{"compound": "Mo₂TiS₅Se", "space_group": "Cm", "method": "rVV10", "electronic DOS in a window of about ±0.2 eV centered on the Fermi energy [states/eV per atom]": 0.444}
{"compound": "AgPd₃Te(010) slab", "space_group": "P2₁/m", "system": "9.4 Å film", "method": "WC", "electronic DOS in a window of about ±0.2 eV centered on the Fermi energy [states/eV per atom]": 0.460}
{"compound": "Mo₃W₂S₄Se₆", "space_group": "Cm", "method": "r2SCAN+D3(BJ)", "remark": "doubtful", "electron effective mass m* [m0]": 0.70}
{"compound": "L12 PtFe₃", "space_group": "Pm-3m", "method": "AM05", "electronic DOS in a window of about ±0.4 eV centered on the Fermi energy [states/eV per atom]": 1.136, "spin polarization near E_F [%]": -52.26, "largest on-site spin moment [μB]": 2.727, "experiment": "ordered moment 2.7 μB (Cu3Au type, for Fe, 4.2 K, atomically ordered)"}
{"compound": "Zn₄SSe₃", "space_group": "I-42m", "system": "P replacing Se (site 2 of 2), 1 in 12", "method": "HSE", "remark": "doubtful: it includes the strain energy of another functional's geometry", "substitution energy [eV]": 2.74}
{"compound": "Mg6Ga2N", "space_group": "Fm-3m", "system": "(111) surface, 19.8 Å film", "method": "HSE", "electron work function [eV]": 3.87}
{"compound": "URuB4", "space_group": "Cmmm", "system": "(010) surface, 14.0 Å film", "method": "PBEsol+SOC", "electron work function [eV]": 3.29}
{"compound": "CdMgRb₂F₆", "space_group": "P4/mmm", "system": "O replacing F (next to 2 Cd), 1 in 18", "method": "HSE", "cell parameter a [Å]": 6.015, "unit-cell parameter c [Å]": 4.313, "average nearest-neighbor distance at the 2-coordinate dopant site [Å]": 2.161, "relative change in volume per atom [%]": 0.615}